In2Al4N3P3 (space group P1), Cd substituting for In (site 1 of 2), 1 in 4
functional: PET-OMAD-S (machine-learned potential)
substitutional energy: -0.02 eV

ordered Mg0.4Zn0.6S0.2Se0.8 (space group R3m), substitutional silver impurity at the magnesium site (Ag_Mg) (site 2 of 2), substitution level 1/8
functional: r²SCAN+rVV10
remark: doubtful: the moment doesn't fit the electron count, so bands are partly filled on this k-mesh
net μ_spin per cell: 0.771 μ_B
maximum spin magnetic moment on a single atom: 0.145 μ_B